Simulation summary

Task: estimate the AM05 result for Tl2Ga2AlSb5 (R3m).
Answer: density of electronic states g(E) within roughly 0.2 eV on either side of the Fermi level 0.070 states/eV per atom

Q: What does GGA-PBEsol give for VAu4 (I4/mmm, tetragonal)?
A: The density of electronic states g(E) within roughly 0.2 eV on either side of the Fermi level is 0.630 states/eV per atom.

Q: What does GGA-PBEsol give for In3AlSb2Te6 (C2/m, monoclinic)?
A: The E_f is -0.20 eV/atom.

Q: What does r²SCAN+rVV10 give for CrS2 (Pa-3, cubic)?
A: The average volume per atom is 15.8 A^3/atom.

Q: What does PBEsol+D3(BJ)-ATM give for CdMg3S3Se (Pmm2, orthorhombic)?
A: The average volume per atom is 23.3 A^3/atom.

Task: estimate the MS2 result for MgTlInZnF6 (F-43m).
Answer: calculated band-gap energy 2.84 eV

Q: What does HSE06 give for In2BiSbS6 (Pmn21) (+0.75% biaxial strain in the (100) plane) (remark: without LO-TO splitting)?
A: The ω_max(Γ) is 341 cm^-1.

Task: estimate the r²SCAN+D3(BJ)-ATM result for MgZn2S3 (Imm2, orthorhombic).
Answer: average volume per atom 20.3 A^3/atom

Q: What does r²SCAN+D4 give for KRbCl2F2 (Cmcm, orthorhombic)?
A: The one-third of the trace of the high-frequency dielectric tensor is 2.524 and the long-wavelength refractive index n∞ averaged over polarisation directions is 1.589.

Q: What does r²SCAN give for LaCuAlSi2 (I4mm, tetragonal) (on the lattice of LaPtAlSi2)?
A: The electrical resistivity at 300 K is 22.2 μΩ cm.

Q: What does GGA-PBEsol give for In3PAsSb (C2221)?
A: The average volume per atom is 29.1 A^3/atom.

Task: estimate the r²SCAN result for ScAuSe2 (R3m, rhombohedral).
Answer: average volume per atom 23.5 A^3/atom

Task: estimate the SCAN result for Ba3AlO5 (I4/mcm, tetragonal) (remark: doubtful: it includes the strain energy of another functional's geometry).
Answer: E_f -2.92 eV/atom

Task: estimate the HSE06+BSE result for AlSCl (R3m, rhombohedral).
Answer: binding energy Eb of the lowest-energy direct exciton 0.671 eV, EX (lowest bright state) 4.584 eV and n_BSE(589 nm) 2.076

Task: estimate the GGA-PBEsol result for MnAl5 (P-62m, hexagonal) (+1.5% biaxial strain in the (0001) plane).
Answer: lowest optical phonon frequency at Γ (imaginary shown as negative) 171.4 cm^-1

Task: estimate the SG4 result for MgScCu2 (P63/mmc).
Answer: density of electronic states g(E) within roughly 0.2 eV on either side of the Fermi level 0.752 states/eV per atom

Task: estimate the LDA result for ordered In0.625Al0.375As (Cm, monoclinic) (remark: doubtful: it includes the strain energy of another functional's geometry).
Answer: E_f -0.29 eV/atom

Q: What does r²SCAN give for Na2Li2Zn2Se3S (Cm, monoclinic)?
A: The average volume per atom is 20.2 A^3/atom.

Task: estimate the r²SCANh result for PbZn4SeTe4 (R3m, rhombohedral) (on the lattice of CdZn4SeTe4).
Answer: calculated min. direct gap 1.547 eV

Task: estimate the r²SCAN+D3(BJ) result for Pt3RhCu2Al6 (I4mm, tetragonal) (-2% biaxial strain in the (001) plane).
Answer: average volume per atom 13.4 A^3/atom

Q: What does r²SCAN give for In5GaAs3Sb3 (P3m1, trigonal)?
A: The lowest optical phonon frequency at Γ (imaginary shown as negative) is 25.06 cm^-1, the directionally averaged lattice thermal conductivity κL at 300 K is 7.467 W m-1 K-1, the basal-plane (⊥ c) lattice thermal conductivity at T = 300 K is 7.933 W m-1 K-1 and the isotropic average of the lattice thermal conductivity tensor at 300 K in the absence of isotopic disorder is 7.491 W m-1 K-1.

Task: estimate the vdW-DF result for ZrCu2Ni2Ga (Imm2) (+0.5% biaxial strain in the (001) plane).
Answer: calculated band-gap energy 0.00 eV

Task: estimate the r²SCAN0+SOC result for PbB2SnO6 (R-3, rhombohedral) (+3% uniaxial strain along [0001]).
Answer: calculated band-gap energy 5.91 eV

Task: estimate the PET-OMAD-S+D3(BJ) (machine-learned potential) result for MgZn4SSe4 (I-4m2, tetragonal) (on the lattice of CdZn4SSe4).
Answer: lowest optical phonon frequency at Γ (imaginary shown as negative) 44.72 cm^-1